Crystal & Space group & Theory & Remark & Energy relative to the composition-weighted average of Hf₂Pb and Hf₂Al in their I4/mcm forms [meV atom⁻¹] \\
\hline
Hf₄AlPb & I422 & WC & doubtful: it includes the strain energy of another functional's geometry & -22.04 \\